Task: estimate the HSE06 result for Ca3Fe2Si4O14 [C2/c].
Answer: calculated band gap 3.30 eV

Q: What does r²SCAN+U+rVV10 give for CsNiRuBr6 [P312]?
A: The electron mass (in the ab plane) is 15 m_e.

Task: estimate the r²SCAN+U result for Ni4Pt2O9 [P-3c1].
Answer: volume 10.1 Å³/atom

Task: estimate the r2SCAN result for NiPtCu6 [P4/mmm].
Answer: unscreened plasma energy of free electrons 6.11 eV, plasmonic quality −ε1/ε2 at 633 nm 0.55, sunlight absorbed by an opaque piece 32 %, daylight through a 10 nm film 25 %, width of hyperbolic range 0.00 eV and mean interband ε2 from 800 to 2500 nm 33

Q: What does r2SCAN give for Mg2Pt3Cu [Cmmm]?
A: The plasma frequency is 6.33 eV, the rms Fermi velocity is 8.91 ×10⁵ m/s, the resistivity times mean free path is 11.4 ×10⁻¹⁶ Ω m², the lowest plasma frequency is 6.00 eV, the highest plasma frequency is 6.77 eV and the resistivity times mean free path along best axis is 9.92 ×10⁻¹⁶ Ω m².

Q: What does r2SCAN give for Rb3CdSn4 [Pmmn]?
A: The states at the Fermi level is 0.30 per eV per atom.

Task: estimate the r2SCAN result for LaMgAg2Al [I-4m2].
Answer: electrons per atom (filled shells, Al 3p) 2.8 and band centre from the Fermi level (filled shells, Al 3p) -2.30 eV

Task: estimate the r²SCAN+U result for Sn2VF6 [P-3m1].
Answer: largest spin moment within a sphere 2.31 μB